Computed values

Within LDA, Cs2MgBr4 (I4/mmm) is found to have an electron effective mass m* of 0.33 m0.

ordered BaS0.2Se0.8 (Immm, No. 71) was studied in GGA-PBEsol (remark: doubtful), where its electron effective mass m* equals 0.41 m0.